DFT results

Task: estimate the EAM (force field) result for orthorhombic Au2Ni (Cmcm).
Answer: bulk elastic modulus 158 GPa

Task: estimate the PET-OMat-S (machine-learned potential) result for MgPtPd2 (P4/mmm).
Answer: bulk elastic modulus 143 GPa

Q: What does PET-OMat-S (machine-learned potential) give for tetragonal BiNiPdSrSb (P4/nmm)?
A: The bulk elastic modulus is 68 GPa.

Q: What does DFT-PBEsol give for hexagonal Bi2SnHf6 (P-62m)?
A: The bulk elastic modulus is 118 GPa.

Task: estimate the DFT-PBEsol result for tetragonal AlRhMo2 (P4/mmm).
Answer: bulk elastic modulus 233 GPa

Q: What does DFT-r2SCAN give for rhombohedral Cd3Mg2S3Te2 (R3m)?
A: The bulk elastic modulus is 49 GPa.

Task: estimate the DFT-PBEsol result for cubic FeWV2 (Fm-3m).
Answer: bulk elastic modulus 256 GPa

Q: What does DFT-PBEsol give for tetragonal K4Zn4As2BiSb (I4mm)?
A: The bulk elastic modulus is 26 GPa.